Simulation summary

At the SevenNet-l3i5 (machine-learned potential) level, Li₈GeO₆ [R3̄] shows an elastic constant C44 of 71.51 GPa, a Poisson's ratio (Hill average) of 0.249, a longitudinal speed of sound in a polycrystal of 7.590 km/s, a transverse speed of sound in a polycrystal of 4.389 km/s and an elastic Debye temperature of 714.1 K.
At the r2SCAN level, InGa₂SbAs₂ [P3m1] shows an elastic constant C44 of 30.26 GPa, a Poisson's ratio (Hill average) of 0.258, a Vickers hardness (empirical estimate) of 5.134 GPa, a longitudinal speed of sound in a polycrystal of 4.371 km/s, a transverse speed of sound in a polycrystal of 2.497 km/s and an elastic Debye temperature of 276.4 K.
At the PET-OMat-S (machine-learned potential) level, Fe2Pt3Ni3 [P-4m2] shows an elastic constant C44 of 120.5 GPa, a Poisson's ratio (Hill average) of 0.180, a longitudinal speed of sound in a polycrystal of 4.123 km/s, a transverse speed of sound in a polycrystal of 2.574 km/s and an elastic Debye temperature of 360.2 K.
According to r2SCAN, InAuO [P4/mmm] (remark: doubtful: it relaxed to a cell whose proportions differ from the given one's by over 8%) has an elastic constant C44 of -9.28 GPa.